Ta4Ga3Al (Pmm2), +1.5% uniaxial strain along [001] by DFT-HSE06 -> DOS within ~0.2 eV of E$_F$ 0.199 states/eV per atom, strain energy 2.661 meV atom⁻¹, uniaxial stress (+ tensile, − compressive) 3.467 GPa
Fr3HBr2 (P-3m1) by r2SCAN+SOC -> computed E$_g$ (direct) 3.290 eV